Simulation summary

When AuCu3-type UGe3 (Pm-3m) is calculated with DFT (r2SCAN), the per-atom electron population of the occupied Ge(4p) states is 2.3 and the DOS-weighted average of E − E_F over occupied Ge 4p states is -3.34 eV.
We ran DFT (r2SCAN) on Am4Pd3Cu (Pmm2) and found that its per-atom electron population of the occupied Cu(3d) states is 9.7 and its DOS-weighted average of E − E_F over occupied Cu 3d states is -3.10 eV.